DFT results

| Compound | Symmetry | Functional | Calculated widest gap near the Fermi level [eV] | Calculated gap between filled and empty levels [eV] |
|---|---|---|---|---|
| ordered MoS$_{0.25}$Se$_{1.75}$ | P3m1 | HSE | 1.120 | 1.120 |